Calculated properties

compound & case & theory & remark & result \\
\hline
gas-phase dissociative ionization e⁻ + iBu → Me2C=CH2 + H⁺ + 2 e⁻ & parent molecule: isobutyl radical & r2SCAN-D4//ωB97X-D3(BJ) & not checked against measurements & thermodynamic threshold energy at 0 K 15.04 eV \\
the gas-phase dissociative ionization e⁻ + Ga(NCO)3 → Ga(NCO)2 + NCO⁺ + 2 e⁻ & - & B2GP-PLYP-D3(BJ)//ωB97X-D3(BJ) & not checked against measurements & thermodynamic threshold energy at 0 K 16.06 eV \\
amorphous SiO2 & reaction Si-O + HBr → Si-Br + H-O of one molecule with one Si-O bond, mean over 3 typical bonds & PBE0-D3(BJ) on r2SCAN+rVV10 geometries & the same calculation in r2SCAN+rVV10 missed its lab check on reaction energies; a learned potential made the glass; at some sites the attacked bond doesn't fully break & ΔE$_{r}$ with respect to the isolated gas molecule and the empty glass host (exothermic if < 0) 1.18 eV \\
wurtzite Al$_{0.75}$Sc$_{0.25}$N alloyed with Mg and Si at 8.33% and 8.33% of the cation sites, respectively & no applied stress, one SQS realization with cell contents Al$_{28}$Sc$_{12}$Si$_{4}$Mg$_{4}$N$_{48}$, uniformly poled (one domain) & r²SCAN & the same calculation in r2SCAN+rVV10 missed its lab check & piezoelectric strain constant d$_{33}$ 14.6 pm/V; piezoelectric strain constant d$_{31}$ -5.4 pm/V; piezoelectric strain constant d$_{15}$ -2.6 pm/V; d$_{33}$,f of a substrate-clamped film along the c axis 9.13 pm/V \\